Crystal; Symmetry; Functional; Average volume per atom [Å³/atom]
trigonal Co2NiSi2; #156; PET-OMat-S (machine-learned potential); 12.7